Calculated properties

Crystal & Symmetry & System & Functional & Result \\
\hline
ilmenite-type KSbO3(11-20) slab & - & 5.5-Å-thick slab & PBE & electron affinity 3.7 eV \\
ZrSn2S3Se3 & Cm & atomically thin sheet, 2-layer & r2SCAN+D3(BJ) & calculated band gap 0.6 eV \\